[r2SCAN+rVV10, from the optical spectrum] PtAu2Sn4 (space group C2/m): plasma frequency ω_p of the free electrons = 5.95 eV
[r2SCAN, from the optical spectrum] Mn2Ni5Ge (space group Pbam): plasma frequency ω_p of the free electrons = 3.93 eV